First-principles data

At the transition-state theory with Eckart tunneling on ωB97M-V//ωB97X-D3(BJ) level, the gas-phase ligand exchange ScCl3 + Si(CH3)3(N(CH3)2) → Sc(N(CH3)2)Cl2 + SiCl(CH3)3 (remark: not checked against measurements; overstated, as the saddle lies below the reactants; the pair may be trapped as a complex) shows a log₁₀ of the rate coefficient in cm³ molecule⁻¹ s⁻¹ at 100 °C in the high-pressure limit of -17.7, a log₁₀ of the rate coefficient in cm³ molecule⁻¹ s⁻¹ at 200 °C in the high-pressure limit of -17.4, a log₁₀ of the rate coefficient in cm³ molecule⁻¹ s⁻¹ at 300 °C in the high-pressure limit of -17.2 and a log₁₀ of the rate coefficient in cm³ molecule⁻¹ s⁻¹ at 400 °C in the high-pressure limit of -17.0.